DFT results

NbWAl6 (No. 65), neutral point defect V_Al (site 3 of 3), relative to the pure elements, supercell of 32 atoms / PET-OMat-S (machine-learned potential) / E_form 1.25 eV
LiGe2N3 (No. 36), (110) surface plane, 9.6-Å-thick slab / r2SCAN / E_vac − E_CBM 2.99 eV
Al3PAs2 (No. 156), neutral point defect O_i, supercell of 36 atoms / LDA / theoretical widest gap in the density of states around E_F 1.239 eV / theoretical occupied-unoccupied gap 1.239 eV
ordered In0.5Ga0.5P0.75As0.25 (No. 160), neutral point defect In_Ga (next to 1 As and 3 P), relative to the pure elements, supercell of 32 atoms / r²SCAN+D4 (remark: doubtful: it includes the strain energy of another functional's geometry) / E_form 0.07 eV